Calculated properties

BaSrZr2O6 (space group I-42m) by rigid-ion Morse (force field) -> mean atomic volume 14.5 Å³/atom
Si8GeC3 (space group Pm, monoclinic) by GFN1-xTB (tight binding) -> mean atomic volume 16.4 Å³/atom
Co3FeTi4 (space group Im-3m, cubic) by EAM (force field) -> mean atomic volume 14.1 Å³/atom
PtPdGeSi (space group Pm, monoclinic) by PET-MAD-S 1.6 (machine-learned potential) -> mean atomic volume 15.6 Å³/atom